Computed values

Boltzmann equation in the hybrid HSE06, with Rb's mass set to 39 gives Rb3Ca2VMo2O12 [C2/c] (temperature: 300, mass of: Rb, mass: 39.0) an average lattice thermal conductivity at 300 K from the Boltzmann transport equation (HSE06, mass of one element changed) of 0.68 W m⁻¹ K⁻¹, a largest principal value of the HSE06 BTE lattice thermal conductivity tensor at 300 K after mass substitution on one element of 0.75 W m⁻¹ K⁻¹, a phonon thermal conductivity κ_ph in the lowest-κ direction at 300 K, from the Boltzmann equation with the HSE06 hybrid functional and a modified mass for one element of 0.63 W m⁻¹ K⁻¹, a κ_L,max/κ_L,min at 300 K (HSE06 phonon BTE, mass of one element altered) of 1.18, an average κ_L without isotope scattering at 300 K (HSE06 BTE, one element's mass modified) of 0.68 W m⁻¹ K⁻¹ and a mean relative phonon linewidth at 300 K (BTE, HSE06, one element's mass changed) of 7.70 %.